Within DFT-r2SCAN, tetragonal rubidium palladium phosphide RbPdP (P4/nmm) is found to have a line resistivity at 8 nm linewidth and 300 K (square cross-section, r2SCAN) of 68.7 μΩ-cm.
YAl2C2 (P-3m1) was studied in DFT-r2SCAN, where its line resistivity at 8 nm linewidth and 300 K (square cross-section, r2SCAN) equals 20.8 μΩ-cm.
Within DFT-r2SCAN, hexagonal yttrium monotelluride (YTe) (P6<sub>3</sub>/mmc) is found to have a line resistivity at 8 nm linewidth and 300 K (square cross-section, r2SCAN) of 44.8 μΩ-cm.
BaAu2 (P6/mmm) was studied in DFT-r2SCAN, where its line resistivity at 8 nm linewidth and 300 K (square cross-section, r2SCAN) equals 33.7 μΩ-cm.
CaPtH3 (Pm-3m, cubic) was studied in DFT-r2SCAN, where its line resistivity at 8 nm linewidth and 300 K (square cross-section, r2SCAN) equals 8.1 μΩ-cm.
Within DFT-r2SCAN, Mg2InN (P63/mmc) is found to have a line resistivity at 8 nm linewidth and 300 K (square cross-section, r2SCAN) of 42.2 μΩ-cm.
Within DFT-r2SCAN, epsilon-NiIn (P6/mmm) is found to have a line resistivity at 8 nm linewidth and 300 K (square cross-section, r2SCAN) of 8.4 μΩ-cm.
LiMg3In2 (P4/mmm) was studied in DFT-r2SCAN, where its line resistivity at 8 nm linewidth and 300 K (square cross-section, r2SCAN) equals 13.8 μΩ-cm.
cubic Li-Pd-In compound LiPdIn<sub>2</sub> (Fm-3m) was studied in DFT-r2SCAN, where its line resistivity at 8 nm linewidth and 300 K (square cross-section, r2SCAN) equals 20.8 μΩ-cm.
hexagonal niobium beryllium boride Nb<sub>2</sub>Be<sub>3</sub>B (P-6m2) was studied in DFT-r2SCAN, where its line resistivity at 8 nm linewidth and 300 K (square cross-section, r2SCAN) equals 23.6 μΩ-cm.
Within DFT-r2SCAN, RbZn2Sb2 (I4/mmm) is found to have a line resistivity at 8 nm linewidth and 300 K (square cross-section, r2SCAN) of 32.6 μΩ-cm.
hexagonal tantalum phosphide (TaP) (P-6m2) was studied in DFT-r2SCAN, where its line resistivity at 8 nm linewidth and 300 K (square cross-section, r2SCAN) equals 36.7 μΩ-cm.
orthorhombic molybdenum nickel boride MoNiB<sub>2</sub> (Amm2) was studied in DFT-r2SCAN, where its line resistivity at 8 nm linewidth and 300 K (square cross-section, r2SCAN) equals 33.3 μΩ-cm.
cubic magnesium iridium antimonide MgIrSb (F-43m) was studied in DFT-r2SCAN, where its line resistivity at 8 nm linewidth and 300 K (square cross-section, r2SCAN) equals 27.8 μΩ-cm.
ThCr2Si2-type BaRu2As2 (I4/mmm) was studied in DFT-r2SCAN, where its line resistivity at 8 nm linewidth and 300 K (square cross-section, r2SCAN) equals 51.2 μΩ-cm.
Within DFT-r2SCAN, hexagonal lithium zinc germanide LiZnGe (P-6m2) is found to have a line resistivity at 8 nm linewidth and 300 K (square cross-section, r2SCAN) of 34.6 μΩ-cm.
tetragonal ThRh<sub>2</sub>B<sub>2</sub>C (I4/mmm) was studied in DFT-r2SCAN, where its line resistivity at 8 nm linewidth and 300 K (square cross-section, r2SCAN) equals 27.8 μΩ-cm.
Pd5Hg3 (Cmmm) was studied in DFT-r2SCAN, where its line resistivity at 8 nm linewidth and 300 K (square cross-section, r2SCAN) equals 22.3 μΩ-cm.
Within DFT-r2SCAN, hexagonal Th<sub>3</sub>AlSi<sub>3</sub>H<sub>2</sub> (P-62m) is found to have a line resistivity at 8 nm linewidth and 300 K (square cross-section, r2SCAN) of 150.6 μΩ-cm.
Within DFT-r2SCAN, ScMo2 (Fd-3m) is found to have a line resistivity at 8 nm linewidth and 300 K (square cross-section, r2SCAN) of 32.7 μΩ-cm.
Li2Pt2B (Pbam) was studied in DFT-r2SCAN, where its line resistivity at 8 nm linewidth and 300 K (square cross-section, r2SCAN) equals 37.2 μΩ-cm.
Within DFT-r2SCAN, monoclinic scandium copper phosphide ScCuP<sub>2</sub> (P2<sub>1</sub>/m) is found to have a line resistivity at 8 nm linewidth and 300 K (square cross-section, r2SCAN) of 49.1 μΩ-cm.
Within DFT-r2SCAN, tetragonal cesium rhodium antimonide CsRhSb (P4/nmm) is found to have a line resistivity at 8 nm linewidth and 300 K (square cross-section, r2SCAN) of 48.6 μΩ-cm.
Within DFT-r2SCAN, LaGaSi (I41md) is found to have a line resistivity at 8 nm linewidth and 300 K (square cross-section, r2SCAN) of 101.8 μΩ-cm.